Calculated properties

We ran r²SCAN on Na3CoH6 (R-3) (remark: without LO-TO splitting) and found that its highest-frequency Γ mode without LO–TO splitting is 1971 cm⁻¹.
We ran r²SCAN on VAlB4 (P6/mmm) and found that its volume is 8.2 Å^3/atom.
When ScFeCoSi2 (I-4m2) is calculated with r²SCAN, the formation energy is -0.59 eV per atom.
When HgZnI4 (I-4) is calculated with vdW-DF-cx, the volume is 37.8 Å^3/atom.